Crystal	Symmetry	Theory	Remark	Formation energy [eV atom⁻¹]
triclinic K2Cu3Ge5O14	P-1, no. 2	SevenNet-0 (machine-learned potential)	-	-1.47
hexagonal Zr3Ti3GaBi2	P-62m, no. 189	MACE-MPA-0 (machine-learned potential)	-	-0.39
cubic InGa4Bi	F-43m, no. 216	PBEsol	-	0.07
rhombohedral Zr3TaC2N2	R-3m, no. 166	PET-OMAD-S (machine-learned potential)	-	-1.44
hexagonal La3CoAl3Sn2	P-62m, no. 189	HSE06	doubtful: it includes the strain energy of another functional's geometry	-0.59
tetragonal NaGaO2	I-42d, no. 122	MS1	doubtful: it includes the strain energy of another functional's geometry	-1.96
monoclinic Ti3MoCo2SiGe2	Pm, no. 6	BEEF-vdW	-	-0.57
Mg2AlGa3Te8	C2	revTPSS	doubtful: it includes the strain energy of another functional's geometry	-0.50